DFT results

1. HfIrSi2 (space group Pmn21), (100) surface, 8.1 Å film: PET-OMat-S (machine-learned potential) surface energy 1.4 J/m2
2. As2STe2 (space group Cm), (010) surface, 5.9 Å film: DFT-r2SCAN (remark: doubtful: it includes the strain energy of another functional's geometry) surface energy 0.2 J/m2
3. ordered GaP₀.₅Sb₀.₅ (112̄0) surface (space group P3m1), 8.1 Å slab: DFT-PBE (remark: doubtful: it includes the strain energy of another functional's geometry) surface energy 0.4 J/m2
4. antifluorite Li2S (space group Fm-3m), (111) surface, 16.4 Å film: DFT-PBEsol surface energy 0.4 J/m2
5. SnSi₃CGe₃ (010) surface (space group Cm), 5.7 Å slab: PET-OMat-S (machine-learned potential) surface energy 0.8 J/m2
6. arsenopyrite FeAsS (001) surface, 5.3 Å slab: PET-OMat-S (machine-learned potential) surface energy 0.9 J/m2
7. Si₃Ge₂C₃ (110) surface (space group Fmm2), 9.5 Å slab: DFT-PBEsol surface energy 1.7 J/m2
8. Ga₃AlN₃P (010) surface (space group Cm), 6.7 Å slab: DFT-PBEsol surface energy 0.9 J/m2
9. beta1-NiZn (110) surface, 5.8 Å slab: DFT-PBE surface energy 1.6 J/m2
10. Ga₃Sn (010) surface (space group Cm), 10.5 Å slab: PBE+D3(BJ) (remark: doubtful: it includes the strain energy of another functional's geometry) surface energy 0.5 J/m2
11. AgIn (space group C2/m), (100) surface, 9.8 Å film: DFT-PBE surface energy 0.4 J/m2
12. Ta₅NbN₆ (101̄0) surface (space group P6̄2m), 9.0 Å slab: DFT-PBEsol surface energy 3.5 J/m2
13. InGaBAs₃ (112̄0) surface (space group P3m1), 5.9 Å slab: DFT-r2SCAN (remark: doubtful: it includes the strain energy of another functional's geometry) surface energy 0.5 J/m2
14. Ga3AlP3As (space group R3m), (11-20) surface, 9.7 Å film: SCAN (remark: doubtful: it includes the strain energy of another functional's geometry) surface energy 0.9 J/m2
15. Y3AlO6 (space group Cm), (010) surface, 5.2 Å film: revPBE (remark: doubtful: it includes the strain energy of another functional's geometry) surface energy 0.8 J/m2
16. BiSb (001) surface (space group P2/m), 12.8 Å slab: DFT-PBEsol surface energy 0.3 J/m2
17. Hf3TiCN3 (space group P4mm), (110) surface, 11.3 Å film: PET-OMAD-S (machine-learned potential) surface energy 1.5 J/m2
18. PdNiGeSi (100) surface (space group Pmn2₁), 5.2 Å slab: PET-OMat-S (machine-learned potential) surface energy 1.2 J/m2
19. tetragonal HfO₂ (100) surface, 9.0 Å slab: DFT (LDA) (remark: doubtful: it includes the strain energy of another functional's geometry) surface energy 1.9 J/m2
20. NiCu (space group P-6m2), (11-20) surface, 4.9 Å film: optB88-vdW (remark: doubtful: it includes the strain energy of another functional's geometry) surface energy 2.5 J/m2
21. SrCd₂As₂ (101̄1) surface (space group P3̄m1), 10.2 Å slab: DFT-PBEsol surface energy 0.4 J/m2
22. PbSn4Te5 (space group I4/mmm), (110) surface, 9.7 Å film: DFT-PBE surface energy 0.2 J/m2
23. LiMg₂ (101̄0) surface (space group R32), 4.7 Å slab: DFT-PBE surface energy 0.6 J/m2
24. Cu₂AlGaO₄ (112̄0) surface (space group P3̄m1), 4.4 Å slab: PET-OMat-S+D3(BJ) (machine-learned potential) surface energy 1.5 J/m2
25. galena (PbS), (001) surface, 14.8 Å slab: PET-MAD-S 1.6 (machine-learned potential) surface energy 0.3 J/m2
26. AgCuGa₂O₄ (112̄0) surface (space group P6̄m2), 4.5 Å slab: DFT-PBEsol surface energy 1.1 J/m2
27. hcp Pb (0001) surface (space group P6₃/mmc), 14.6 Å slab: DFT-PBE surface energy 0.3 J/m2; vs observed: Pb (fcc, Fm-3m): mean surface energy = 0.61 J/m² (best value, extrapolated to 0 K)
28. NiZnGaBi (112̄0) surface (space group P3m1), 4.1 Å slab: DFT (LDA) surface energy 0.9 J/m2
29. WC-type NbN (112̄0) surface, 8.9 Å slab: DFT (LDA) (remark: doubtful: it includes the strain energy of another functional's geometry) surface energy 3.3 J/m2
30. CdMgSSe (112̄0) surface (space group R3m), 6.2 Å slab: DFT (LDA) (remark: doubtful: it includes the strain energy of another functional's geometry) surface energy 0.6 J/m2
31. rutile GeO₂ (100) surface (space group P4₂/mnm), 8.8 Å slab: rigid-ion Morse (force field) surface energy 2.1 J/m2
32. ThSiO₄ (110) surface (space group I4₁/amd), 10.1 Å slab: r²SCAN+D4 surface energy 1.4 J/m2